[DFT-r2SCAN] Heusler MnCo2Si (space group Fm-3m), aluminum dissolved at low concentration (remark: it replaces Si): E_sol at the solubility limit = -0.05 eV, volume change ΔV = 1.6 Å³ per solute atom
[r²SCAN+rVV10] Sb16Se21S3 (space group P-1), (-112) face, terminated by Se3S over Sb8Se6: change in distance of the outermost Se atoms from the slab midplane on relaxation = -0.09 Å, change in distance of the outermost S atoms from the slab midplane on relaxation = -0.22 Å